Computed values

Within HSE06, palladium incorporated on the aluminum sublattice in wurtzite aluminum nitride (P63mc, hexagonal) (charge -1, spin 1, about Cs symmetry, nucleus: Al with 4 N at 1.89 to 1.91 Å, 4.94 Å from the atom with the most spin) is found to have a quadrupole coupling eQVzz/h of ²⁷Al of 1.41 MHz, a field-gradient asymmetry η of 0.07, a net spin on the atom (in its Voronoi cell) of 0.005 electrons, a net s spin on the atom (in its PAW sphere) of 0.001 electrons, a net p spin on the atom (in its PAW sphere) of 0.002 electrons and a net d spin on the atom (in its PAW sphere) of 0.001 electrons. Mo on Al's site in alpha-Al2O3 (R-3c) (charge -1, spin 1, about C3 symmetry, nucleus: Al with 6 O at 1.85 to 2.00 Å, 3.57 Å from the atom with the most spin, mean of 3 alike) was studied in r²SCAN on HSE06 geometries, where its quadrupole coupling eQVzz/h of ²⁷Al equals -5.53 MHz and its net spin on the atom (in its Voronoi cell) equals 0.003 electrons.